Q: What does r2SCAN+rVV10//rev-vdW-DF2 give for SiH2N(CH3)2(ads) → SiHN(CH3)2(ads) + H(ads) on the Mo(111) surface (remark: the same calculation in rev-vdW-DF2 missed its lab check)?
A: The forward activation barrier from the adsorbed reactant is 0.27 eV.

Task: estimate the optB88-vdW//rev-vdW-DF2 result for WCl5(ads) → WCl4(ads) + Cl(ads) on tetragonal WSi2(112) (Si termination, Si precoverage 14.5 nm⁻²) (A = 1.24 nm²) (remark: the same calculation in rev-vdW-DF2 missed its lab check on clean surfaces' barriers; the search may have missed a lower arrangement of the layer).
Answer: forward activation barrier from the adsorbed reactant 0.17 eV, apparent activation energy relative to the gas-phase reactant -2.75 eV and change in transition-state energy from the clean surface, with both energies relative to the gas 0.05 eV

Task: estimate the optB88-vdW//rev-vdW-DF2 result for H loss from adsorbed Mo(NH3) to give Mo(NH2)* and H* on β-Mo2N(001) with Mo/N termination (remark: the same calculation in rev-vdW-DF2 missed its lab check; the barrier may be too low, as DFT didn't follow the whole path).
Answer: forward activation barrier from the adsorbed reactant 0.81 eV

Task: estimate the r2SCAN+rVV10//rev-vdW-DF2 result for the elementary step CH3C* → CH3* + C* on the Si-terminated (111) surface of C54-TiSi2 (remark: the same calculation in rev-vdW-DF2 missed its lab check).
Answer: forward activation barrier from the adsorbed reactant 1.33 eV

Q: What does RPBE//rev-vdW-DF2 give for the reaction Ir(cyclo[CH2CHCHCHCHCH])(EtCp)* → Ir(EtCp)* + cyclo[CH2CHCHCHCHCH]* on Ir(111)?
A: The forward activation barrier from the adsorbed reactant is 0.55 eV.

Q: What does r2SCAN+rVV10//rev-vdW-DF2 give for the reaction Al(CH3)3* → Al(CH3)2* + CH3* on Al/Ni-terminated NiAl(110) precovered with 1.2 acac per nm² (1.64 nm² cell, acac: acetylacetonate) (remark: the same calculation in rev-vdW-DF2 missed its lab check on clean surfaces' barriers)?
A: The forward activation barrier from the adsorbed reactant is 0.11 eV and the apparent activation energy relative to the gas-phase reactant is -1.05 eV.

Q: What does r2SCAN+rVV10//rev-vdW-DF2 give for the reaction Al(Me-amd)I2* → Al(Me-amd)I* + I* on Al-terminated θ-CuAl2(001) (Me-amd: N,N'-dimethylacetamidinate) (remark: the same calculation in rev-vdW-DF2 missed its lab check)?
A: The forward activation barrier from the adsorbed reactant is 0.17 eV and the apparent activation energy relative to the gas-phase reactant is -2.14 eV.

Q: What does rev-vdW-DF2 give for the reaction SiHCl3* → SiCl3* + H* on Si-terminated IrSi(011) (axes b < a < c) (remark: this method missed its lab check)?
A: The forward activation barrier from the adsorbed reactant is 0.04 eV and the apparent activation energy relative to the gas-phase reactant is -0.43 eV.

Q: What does optB88-vdW//rev-vdW-DF2 give for the reaction Al(C2H5)2(EtCp)* → Al(C2H5)(EtCp)* + C2H5* on Al/Co-terminated CoAl(110) (remark: the same calculation in rev-vdW-DF2 missed its lab check)?
A: The forward activation barrier from the adsorbed reactant is 0.05 eV and the apparent activation energy relative to the gas-phase reactant is -2.78 eV.

Task: estimate the r2SCAN+rVV10//rev-vdW-DF2 result for the reaction Al(C2H5)* → Al* + C2H5* on Al-terminated γ-TiAl(110) (remark: the same calculation in rev-vdW-DF2 missed its lab check; the slab's lower magnetic state isn't used).
Answer: forward activation barrier from the adsorbed reactant 1.34 eV

Task: estimate the optB88-vdW//rev-vdW-DF2 result for scission of surface-bound CCHCHCCHC into surface-bound CHCCHCHC and a carbon adatom on Rh(111) (remark: the same calculation in rev-vdW-DF2 missed its lab check).
Answer: forward activation barrier from the adsorbed reactant 1.23 eV

Task: estimate the optB88-vdW//rev-vdW-DF2 result for the reaction Ni(CH3CH(CH3)NC(CH2)NCH(CH3)CH3)(iPr-amd)* → Ni(iPr-amd)* + CH3CH(CH3)NC(CH2)NCH(CH3)CH3* on Si-terminated NiSi2(111) (iPr-amd: N,N'-diisopropylacetamidinate) (remark: the same calculation in rev-vdW-DF2 missed its lab check; close to its periodic image, so may depend on the cell's size).
Answer: forward activation barrier from the adsorbed reactant 0.17 eV

Task: estimate the r2SCAN+rVV10//rev-vdW-DF2 result for the reaction RuH(PF2)* → Ru(PF2)* + H* on Ru(0001) (remark: the same calculation in rev-vdW-DF2 missed its lab check).
Answer: forward activation barrier from the adsorbed reactant 0.11 eV

Task: estimate the rev-vdW-DF2 result for SiHCl* → SiCl* + H* on the Si-terminated tetragonal MoSi2(112) surface (remark: this method missed its lab check; the barrier may be too low, as DFT didn't follow the whole path).
Answer: forward activation barrier from the adsorbed reactant 0.60 eV

Task: estimate the optB88-vdW//rev-vdW-DF2 result for CH2C(ads) → CHC(ads) + H(ads) on Ti5Si3(0001) with mixed Si/Ti termination (remark: the same calculation in rev-vdW-DF2 missed its lab check; the program warned about an electronic state).
Answer: forward activation barrier from the adsorbed reactant 0.33 eV

Task: estimate the optB88-vdW//rev-vdW-DF2 result for the reaction Ta(N(CH3)2)2(NH3)* → Ta(HN(CH3)2)(N(CH3)2)(NH2)* on N-terminated ε-TaN(10-11) (remark: the same calculation in rev-vdW-DF2 missed its lab check).
Answer: forward activation barrier from the adsorbed reactant 1.28 eV

Task: estimate the optB88-vdW//rev-vdW-DF2 result for the dissociation of CH3CH* into CH3C* and H* on the Si-terminated HfSi(210) surface (lattice parameters b < c < a) (remark: the same calculation in rev-vdW-DF2 missed its lab check).
Answer: forward activation barrier from the adsorbed reactant 1.08 eV

Task: estimate the optB88-vdW//rev-vdW-DF2 result for dissociation of adsorbed MoOBr3 into MoBr3* and O* on Si-terminated Mo3Si(110) (remark: the same calculation in rev-vdW-DF2 missed its lab check).
Answer: forward activation barrier from the adsorbed reactant 0.84 eV

Q: What does RPBE//rev-vdW-DF2 give for the reaction CH3CCH* → CH3CC* + H* on Sc/Si-terminated ScSi(010) (axes c < a < b)?
A: The forward activation barrier from the adsorbed reactant is 0.76 eV and the apparent activation energy relative to the gas-phase reactant is -0.18 eV.

Task: estimate the r2SCAN+rVV10//rev-vdW-DF2 result for the elementary step cyclo[CH(SiI3)CHCHCHCH]* → cyclo[CH(SiI2)CHCHCHCH]* + I* over Si-terminated RhSi(011) (MnP structure, lattice parameters b < a < c) (remark: the same calculation in rev-vdW-DF2 missed its lab check; the barrier may be too low, as DFT didn't follow the whole path).
Answer: forward activation barrier from the adsorbed reactant 0.84 eV and apparent activation energy relative to the gas-phase reactant -1.30 eV

Task: estimate the r2SCAN+rVV10//rev-vdW-DF2 result for SiCl2F(ads) → SiCl2(ads) + F(ads) on NiSi(111) with mixed Ni/Si termination (remark: the same calculation in rev-vdW-DF2 missed its lab check).
Answer: forward activation barrier from the adsorbed reactant 0.66 eV

Q: What does r2SCAN+rVV10//rev-vdW-DF2 give for Ti(HN(CH3)2)(NH)* → Ti(NH)* + HN(CH3)2* on the N/Ti-terminated TiN(100) surface (remark: the same calculation in rev-vdW-DF2 missed its lab check)?
A: The forward activation barrier from the adsorbed reactant is 0.96 eV.

Task: estimate the r2SCAN+rVV10//rev-vdW-DF2 result for CH3NH2(a) → CH3(a) + NH2(a), CoSi(100), Co/Si termination (remark: the same calculation in rev-vdW-DF2 missed its lab check; only an estimate, as no saddle converged; the slab's lower magnetic state isn't used).
Answer: forward activation barrier from the adsorbed reactant 1.83 eV and apparent activation energy relative to the gas-phase reactant 0.22 eV

Task: estimate the rev-vdW-DF2 result for dissociation of adsorbed CH3NH into CH3N* and H* on Si-terminated CoSi2(111) (remark: this method missed its lab check).
Answer: forward activation barrier from the adsorbed reactant 1.48 eV

Task: estimate the rev-vdW-DF2 result for the surface reaction Al(CH3CH(CH2)CH3)2Cl(ads) → Al(CH3CH(CH2)CH3)Cl(ads) + CH3CH(CH2)CH3(ads) on RuAl(100) with Al termination (remark: this method missed its lab check).
Answer: forward activation barrier from the adsorbed reactant 0.82 eV and apparent activation energy relative to the gas-phase reactant -1.22 eV

Q: What does r2SCAN+rVV10//rev-vdW-DF2 give for the reaction AlH(N(CH3)2)2* → AlH(N(CH3)2)* + N(CH3)2* on Al/Sc-terminated Al3Sc(111) (remark: the same calculation in rev-vdW-DF2 missed its lab check)?
A: The forward activation barrier from the adsorbed reactant is 0.74 eV and the apparent activation energy relative to the gas-phase reactant is -1.50 eV.

Task: estimate the r2SCAN+rVV10//rev-vdW-DF2 result for the reaction Si2Cl6* → 2 SiCl3* on Si-terminated NbSi2(10-12) precovered with 3.9 CH3O per nm² (A = 1.53 nm²) (remark: the same calculation in rev-vdW-DF2 missed its lab check on clean surfaces' barriers; the surface itself rearranges; the layer rearranges into a higher form than its reference, and a lower one may exist; an adsorbed state may be short-lived; only an estimate, as no saddle converged).
Answer: forward activation barrier from the adsorbed reactant 0.96 eV

Task: estimate the RPBE//rev-vdW-DF2 result for the reaction Hf(N(CH3)2)2* → Hf(CH3NCH2)(N(CH3)2)* + H* on Hf/N-terminated HfN(100) (remark: the program warned about an electronic state; the barrier may be too low, as DFT didn't follow the whole path).
Answer: forward activation barrier from the adsorbed reactant 0.58 eV

Task: estimate the r2SCAN+rVV10//rev-vdW-DF2 result for CH3C(CH2)N* → CH3CN* + CH2* on Cu(111) (remark: the same calculation in rev-vdW-DF2 missed its lab check).
Answer: forward activation barrier from the adsorbed reactant 1.38 eV

Task: estimate the RPBE//rev-vdW-DF2 result for the reaction Al(EtCp)(CH3)* → Al(CH3)* + (EtCp)* on Al/Ir-terminated IrAl(110).
Answer: forward activation barrier from the adsorbed reactant 0.30 eV